Q: What does hybrid DFT (HSE06) give for Y4C3 (space group I-43d) (pressure: 4.5 GPa)?
A: The volume is 16.5 Å3/atom.

Q: What does hybrid DFT (HSE06) give for Pt2Ta (space group Fd-3m) (same cell size and shape as TaCo2)?
A: The calculated E_g is 0.00 eV.

Q: What does DFT-PBEsol give for Fe2CoNi (space group I4/mmm)?
A: The electronic density of states near the Fermi level (within about 0.2 eV) is 1.161 states/eV per atom, the ⟨v_F⟩ is 2.663 10⁵ m/s, the spin polarisation in the vicinity of the Fermi level is -29.11 %, the largest single-site spin moment (m_max) is 2.491 μB, the magnetocrystalline anisotropy per atom (positive favours an easy axis over an easy plane) is 0.053 meV per atom and the MCA energy density (+ easy axis, − easy plane) is 0.793 MJ/m³.

Q: What does DFT (r2SCAN) give for Sc3AsSeS (space group Imm2) (ε_biax = -1% in the (001) plane)?
A: The electronic density of states near the Fermi level (within about 0.2 eV) is 0.442 states/eV per atom, the E_strain is 2.303 meV per atom and the mean in-plane normal stress in the tension-positive convention is -1.958 GPa.